DFT results

crystal  space group  method  direction-averaged hole mass [m0]
chalcopyrite CdSnP2  I-42d  r²SCAN, averaged at 300 K  0.40